Compound	Space group	System	Method	Result
Ba6ZrO8(410)	Fm-3m	-	r²SCAN+rVV10	surface energy 0.71 J/m²
Ca2NiPd2(112)	Immm	spin-unpolarized	r²SCAN	surface energy 1.04 J/m²
MgCr2O4	Fd-3m	-	r²SCAN+U+rVV10	shear modulus 75 GPa; Young's modulus 200 GPa
Bi2TeS2(01-18)	R3m	-	r²SCAN+rVV10	surface energy 0.41 J/m²